amorphous InGaZnO4, O atom (bonded to 1 In, 1 Ga and 1 Zn; to 3 In, 1 Ga and 1 Zn without the defect; 3.83 Å from the defect) at an O vacancy with one H 2.3 Å away (charge -1; as H on metal; the missing O was bonded to 3 In and 1 Ga; the metals nearest to the vacant site are In at 1.9 Å, In at 1.9 Å, Ga at 2.1 Å, In at 2.6 Å and Ga at 3.6 Å)
functional: HSE06 on r²SCAN geometries
remark: such values missed their lab check; a learned potential made the glass; it may ionize in a larger cell; metals trap two of the electrons, and in HSE06 such forms are almost never as stable as charge +1
quadrupole coupling C_Q of ¹⁷O: 3.19 MHz

a-InGaZnO (In:Ga:Zn = 3:1:2), O atom (bonded to 1 In and 2 Ga; to 2 In and 2 Ga without the defect; 3.81 Å from the defect) at an O vacancy (charge 0; the missing O was bonded to 4 In; nearest metals In at 2.0 Å, In at 2.1 Å, In at 2.2 Å, In at 2.6 Å and Ga at 3.5 Å)
functional: LAK on r²SCAN geometries
remark: such values missed their lab check; a learned potential made the glass; includes a lasting rearrangement of the glass
quadrupole coupling C_Q of ¹⁷O: 3.69 MHz